Ru(CO)<sub>4</sub>(ads) → Ru(CO)<sub>3</sub>(ads) + CO(ads) on O-covered Ru(0001), initial O coverage 7.9 atoms nm⁻², 1.02 nm² cell
functional: optB88-vdW//rev-vdW-DF2
remark: the same calculation in rev-vdW-DF2 missed its lab check on clean surfaces' barriers
activation barrier from the adsorbed reactant: 0.15 eV
reverse activation barrier from the separately adsorbed products: 0.32 eV
energy of the transition state relative to the gas-phase reactant: -2.48 eV